Q: What does DFT (r2SCAN) give for Fe3CoAs4 [P21/m]?
A: The formation energy is -0.11 eV per atom.

Task: estimate the r2SCAN+rVV10 result for K2Pb2S3 [C2/c].
Answer: formation energy -0.96 eV per atom

Task: estimate the DFT (r2SCAN) result for CrGe [C2/m].
Answer: calculated band gap 0.00 eV

Q: What does the learned potential PET-MAD, at its own relaxed structure and not DFT's give for AuAgS2 [P42/mmc]?
A: The volume in a learned potential, at its own relaxed structure is 21.93 Å³ per atom, the formation energy in a learned potential, at its own relaxed structures is -0.077 eV per atom and the energy above rivals in a learned potential, at its own relaxed structures is 39 meV per atom.